DFT results

crystal, space group, system, observed, functional, result
Ti2N2O, Cmc21, -, -, GGA-PBE, volume 16.7 Å³ per atom
tetragonal perovskite KNbO₃, -, -2.4% biaxial strain parallel to (001), "unstrained KNbO3 (Amm2): electronic permittivity 4.69, refractive index 2.3, size of the birefringence 0.1478 (single crystal)", GGA-PBE, "lowest zone-centre optic mode frequency (negative when imaginary) 132.0 1/cm; one-third of the trace of the high-frequency dielectric tensor 4.422; n_avg (long-wavelength limit, mean over directions) 2.103; Δn (n_e − n_o) -0.397"